At the r2SCAN+rVV10 level, HgGa$_{2}$Te$_{4}$ in I$\bar{4}$2m, No. 121 shows a formation energy of -0.33 eV/atom.
According to r2SCAN, Ti$_{2}$Zn$_{2}$Al in Cmmm, No. 65 has a formation energy of -0.33 eV/atom.
At the r2SCAN level, Sr2SmSbO6 in P21/c shows a formation energy of -2.89 eV/atom.
At the HSEsol level, pyroxene CaZnGe$_{2}$O$_{6}$ shows a formation energy of -2.10 eV/atom.
At the r2SCAN+rVV10 level, Ba$_{2}$Zn$_{3}$ in Immm, No. 71 shows a formation energy of -0.21 eV/atom.
According to r2SCAN+rVV10, Sr$_{2}$TaO$_{4}$ in I4/mmm, No. 139 has a formation energy of -3.12 eV/atom.
According to r2SCAN+rVV10, Hf$_{2}$GeSb$_{3}$ in P$\bar{4}$m2, No. 115 has a formation energy of -0.52 eV/atom.
At the HSEsol level, Ag$_{32}$Zr$_{7}$SiSe$_{32}$ in I$\bar{4}$2m, No. 121 shows a formation energy of -0.54 eV/atom.
At the HSEsol level, HgZn$_{3}$Se$_{4}$ in Pmn2$_{1}$, No. 31 shows a formation energy of -0.72 eV/atom.
At the r2SCAN level, KTP-type RbSnO(AsO$_{4}$) shows a formation energy of -1.78 eV/atom.
According to HSE06+D3, As$_{2}$S$_{3}$ in P$\bar{1}$, No. 2 has a formation energy of -0.14 eV/atom. When As2S3 (orpiment, P21/c) is measured, the formation enthalpy is -96.2 kJ/mol (298.15 K).
At the r2SCAN level, Sr$_{3}$O(CO$_{4}$) in I4/mcm, No. 140 shows a formation energy of -2.62 eV/atom.